First-principles data

According to PBEsol, Be₂Mg₂Se₃Te [R3m] (ε_[11̄00] = -1%, uniaxial) has a lowest q = 0 optical phonon frequency ν_opt (minus sign if imaginary) of 20.17 cm^-1.
According to r2SCAN, MgScIrGe [F4̄3m] has a cell volume per atom of 16.0 Å^3/atom.
At the PET-OMAD-S (machine-learned potential) level, InAl₂P₂Sb [P3m1] shows a cell volume per atom of 24.4 Å^3/atom.
According to SOGGA, Nb₂TiC₃ [Immm] has a cell volume per atom of 10.6 Å^3/atom.
According to PBEsol, InGa2P3 [Imm2] has a cell volume per atom of 21.7 Å^3/atom.
At the WC level, NbRhAl2 [P4/mmm] shows a near-Fermi-level density of states (DOS, window half-width ≈ 0.2 eV) of 0.398 states/eV per atom.
At the PBEsol level, ordered Sc₀.₅Al₀.₅N [P3m1] (-2.25% [112̄0] uniaxial strain, lateral dimensions fixed) shows a computed lowest direct band-gap energy E_dir of 3.169 eV.
According to HSE06, NiCuAl [Cmcm] has a computed band gap of 0.00 eV.
According to PBEsol, In₄Bi₂SbSe [I4̄2m] has a polycrystalline shear wave velocity of 1.254 km s⁻¹ and a θ_D^el of 127.6 K.
At the PBEsol level, ZrRu₄Al₃ [P4/mmm] shows a near-Fermi-level density of states (DOS, window half-width ≈ 0.2 eV) of 0.736 states/eV per atom, a G_Hill of 99.75 GPa, a Hill-averaged Young's modulus of 258.6 GPa, an elastic stiffness coefficient c11 of 349.5 GPa, an elastic stiffness coefficient c12 of 128.7 GPa and an elastic stiffness coefficient c13 of 151.9 GPa.
According to r2SCAN, Zn4Se3Te [Pmm2] has a cell volume per atom of 24.1 Å^3/atom.
At the r2SCAN+D3(BJ) level, Ge₄As₃PSe₄ [P1] (remark: doubtful) shows a m_e* of 0.57 m_e.